| formula | space group | theory | magnetic moment per atom [μB/atom] |
|---|---|---|---|
| LaPdBi | P63mc, no. 186 | DFT-r2SCAN | 0.00 |
| Ba2MgH6 | P-3m1, no. 164 | DFT-r2SCAN | 0.00 |
| Y2Te5O13 | P-1 | r²SCAN+rVV10 | 0.00 |
| K2GeCl6 | P-3m1, no. 164 | r²SCAN+rVV10 | 0.00 |
| Zr3InC | Pm-3m, no. 221 | DFT-PBEsol | 0.00 |
| Li2Rh | P6/mmm, no. 191 | DFT-PBEsol | 0.00 |
| Cd3Br2F4 | R-3m, no. 166 | r²SCAN+D4 | 0.00 |
| Sc2Os | I4/mmm, no. 139 | DFT-r2SCAN | 0.00 |
| CsCl2F7 | C2/m, no. 12 | DFT-HSE06 | 0.00 |
| CsRbSn2O3 | R-3m, no. 166 | DFT-HSE06 | 0.00 |
| Ba3AsBr3 | P2/m, no. 10 | DFT-r2SCAN | 0.00 |
| Na2SrSe2 | P-3m1 | r²SCAN+rVV10 | 0.00 |